r2SCAN predicts that Mn2(CO3)F2 in C2 has a maximum magnetic moment on an individual atom of 4.03 μ_B, a μ_0M_s of 0.00 T and a FM stabilisation energy against the most favourable competing order of -36 meV per magnetic atom.
r2SCAN predicts that Gd2CHF in P3m1 has a maximum magnetic moment on an individual atom of 6.92 μ_B, a μ_0M_s of 0.00 T and a FM stabilisation energy against the most favourable competing order of -2 meV per magnetic atom.
r²SCAN+rVV10 gives Fe3Cl8 in P-3m1 (remark: the magnetic order is undecided) a maximum magnetic moment on an individual atom of 3.87 μ_B, a μ_0M_s of 0.00 T, an absolute spin polarisation at the Fermi level of 0.0 % and a FM stabilisation energy against the most favourable competing order of -1 meV per magnetic atom.
r²SCAN+U predicts that KCoPdF6 in P1 has a maximum magnetic moment on an individual atom of 2.54 μ_B and a μ_0M_s of 0.00 T.
PBE gives NpOsIr in Imma a maximum magnetic moment on an individual atom of 3.30 μ_B, a μ_0M_s of 0.70 T, an absolute spin polarisation at the Fermi level of 73 % and a FM stabilisation energy against the most favourable competing order of 38 meV per magnetic atom.
r2SCAN predicts that Mn2GeO4 in Fd-3m has a maximum magnetic moment on an individual atom of 4.15 μ_B, a μ_0M_s of 0.00 T and a FM stabilisation energy against the most favourable competing order of -83 meV per magnetic atom.
r²SCAN+U gives Cs7Na5Ce4F24 in Cm (remark: the magnetic order is undecided) a maximum magnetic moment on an individual atom of 0.93 μ_B, a μ_0M_s of 0.06 T and a FM stabilisation energy against the most favourable competing order of 0.0 meV per magnetic atom.
PBE gives Li2FeO4 in I-42d a maximum magnetic moment on an individual atom of 1.13 μ_B, a μ_0M_s of 0.00 T and a FM stabilisation energy against the most favourable competing order of -37 meV per magnetic atom.